First-principles data

[r2SCAN+U] CuCoMnO4 in Imma: net magnetic moment μ = 0.43 Bohr magnetons per atom